FeCo6Si3 in P2_1/m, No. 11 was studied in DFT (r2SCAN), where its closest Co–Si contact distance equals 2.33 Å, its closest Fe–Co contact distance equals 2.40 Å and its d_NN(Co–Co) equals 2.41 Å.
Within DFT (r2SCAN), PdU2S4 in Fdd2 is found to have a closest Pd–S contact distance of 2.39 Å and a closest U–S contact distance of 2.76 Å.
Within r²SCAN+rVV10, LaSmNI2Br in C2/m is found to have an atomic volume of 30.7 A^3/atom.
Within r²SCAN+U, NaNpTaO6 in P-31c, No. 163 is found to have a magnetization of 0.090 T.